Interstitial F in InAsSe3 (space group Cmc21) was studied in r2SCAN+rVV10, against HSE06's band edges, where its defect's donor level, below the conduction-band bottom equals 0.83 eV, its defect's acceptor level, above the valence-band top equals 0.39 eV and its defect's deepest level, from the nearer band edge equals 0.39 eV.
chalcopyrite SnMgSb₂ (compare: mixture) was studied in DFT (PBEsol), where its volume in PBEsol equals 34.33 Å³ per atom and its formation energy in PBEsol equals -0.094 eV per atom.